Computed values

[harmonic transition-state theory on rev-vdW-DF2] fragmentation of adsorbed Al(CH₂CHCH₂)(C₂H₅) into Al(C₂H₅) and CH₂CHCH₂ adspecies on Al-terminated NiAl(100) (remark: this method missed its lab check on barriers): log10(kf/s⁻¹) at 200 °C = 10.9, log10(kf/s⁻¹) at 300 °C = 11.2, log10(kf/s⁻¹) at 400 °C = 11.4, 300 °C reverse rate constant per site at unit coverages, log10(k/s⁻¹) = 4.7
[DD-PBE0] an interstitial O2 molecule in amorphous Ga-Zn oxide (Ga:Zn = 1:2), mean over sites beside voids (remark: a learned potential made the glass; not checked against measurements, and a related check on crystals missed): effective two-electron correlation energy (U_eff) = 0.06 eV
[r²SCAN on HSE06 geometries] α-Al2O3 in R-3c, Cl on O's site next to Hf on Al's site, charge +1, spin 1/2, about C1 symmetry, nucleus: Cl with 3 Al at 2.13 to 2.27 Å and 1 Hf at 2.37 Å, part of the defect, 2.37 Å from the atom with the most spin: CQ(³⁵Cl) = 13.9 MHz, spin-up minus spin-down electron count in the atom's Voronoi cell = 0.066 electrons
[optB88-vdW//rev-vdW-DF2] reaction Pt(CH3)3(Cp)* → Pt(CH3)2(Cp)* + CH3* on Si-terminated PtSi(011) (axes b < a < c) precovered with 2.5 H per nm², simulation cell of 1.58 nm² in the surface plane (remark: the same calculation in rev-vdW-DF2 missed its lab check on clean surfaces' barriers; only an estimate, as no saddle converged; it binds differently on the clean surface): ETS(covered) − ETS(clean), both relative to the gas phase = 0.11 eV
[HISS] beta-silicon nitride, P(Si)–P(Si) center, μ_tot(q = +1) = 1 μB, μ_tot(q = 0) = 0 μB, q = 0 in a metastable atomic configuration (remark: one charge is never the lowest (negative U); such values missed their lab check): energy released on relaxing charge state +1 from the equilibrium geometry of charge state 0 to its own = 1.52 eV, S (q = +1, from the q = 0 geometry) = 31, effective mode energy in charge state +1, one-dimensional +1/0 configuration coordinate = 45 meV, energy released on relaxing charge state 0 from the equilibrium geometry of charge state +1 to its own = 1.51 eV, S (q = 0, from the q = +1 geometry) = 32, effective mode energy in charge state 0, one-dimensional +1/0 configuration coordinate = 44 meV
[r2SCAN meta-GGA] a-InGaO (In:Ga = 1:2), In atom (bonded to 5 O at 2.05 to 2.31 Å), defect-free, melt-quenched sample 8 (remark: such values missed their lab check, which had only other elements; a learned potential made the glass; the sign means little, as η is near 1): quadrupole coupling constant C_Q of ¹¹⁵In = 118 MHz, electric-field-gradient (EFG) asymmetry η = 0.99
[r²SCAN+rVV10] SiO₂(101) (α-cristobalite, 4.9 single silanols/nm²), band of the Si-O stretch of O bonded to Hf and Si (mixed with the umbrella of SiH3 bonded to O; antisymmetric Hf-O stretch of O bonded to Hf and Si; the lower in wavenumber of 2 such; one mode per cell) at the reacting site after the step Hf-O-H* + SiH3(NiPr2) → Hf-O-SiH3* + HNiPr2 (earlier: HfCl4 binds at O-H and loses Cl as HCl, then H2O replaces the grafted group's Cl with OH, releasing HCl (three times)), lateral cell size 1.6 nm² (remark: the product may have lower forms): average length of the stretching bonds = 1.621 Å, bond-projected interatomic force constant in Cartesian coordinates = 25.9 eV/Å², assigned motion's contribution to the vibrational band = 39 %
[DD-PBE0 on HSE06 geometries] HfZrO4 in Pc, N on O's site next to Sc on Hf's site, polar orthorhombic phase, Hf and Zr in alternate (001) planes, charge +3, spin 1/2, on the O site with 2 Hf and 1 Zr at a mean 2.11 Å, about C1 symmetry: spin population summed over all Hf atoms = 0.00 electrons, spin population summed over all N atoms = 0.56 electrons, spin population summed over all O atoms = 0.41 electrons, spin population summed over all Sc atoms = 0.01 electrons, spin population summed over all Zr atoms = 0.01 electrons